the AlCu3Ni (11-20) surface in R3m, no. 160 (9.1 Å thick) was studied in DFT-PBEsol, where its work function equals 4.44 eV.